DFT results

Calculations on the (100) surface of NbMo (Cmmm) (8.1 Å film) with DFT-PBE yield a density of electronic states g(E) within roughly 0.2 eV on either side of the Fermi level of 1.120 states/eV per atom.
Calculations on a (110)-oriented ordered Hf0.25Ti0.75N surface (P4/mmm, #123) (t_film = 4.3 Å) with DFT-PBE yield a density of electronic states g(E) within roughly 0.2 eV on either side of the Fermi level of 0.566 states/eV per atom.